When the gas-phase reaction Te(OiPr)2 + NH3 → Te(NH2)(OiPr) + iPrOH is calculated with transition-state theory on ωB97M-V//PBE0-D3(BJ) (remark: not checked against measurements; the barrier from the reactants' complex may be much higher), the log10 of the pseudo-first-order rate coefficient (s⁻¹) at 200 °C under 100 Pa of the co-reactant is -7.0, the log10 of the pseudo-first-order rate coefficient (s⁻¹) at 300 °C under 100 Pa of the co-reactant is -5.4 and the log10 of the pseudo-first-order rate coefficient (s⁻¹) at 400 °C under 100 Pa of the co-reactant is -4.3.
When the gas-phase reaction TaCl2(NMe2)3 → TaCl2(NMe2)2 + NMe2 is calculated with a collision-limit estimate on PBE0-D3(BJ) (remark: not checked against measurements), the upper limit of log10 k∞ (k∞ in s⁻¹) at 200 °C is -9.9, the upper limit of log10 k∞ (k∞ in s⁻¹) at 300 °C is -4.8 and the upper limit of log10 k∞ (k∞ in s⁻¹) at 400 °C is -1.3.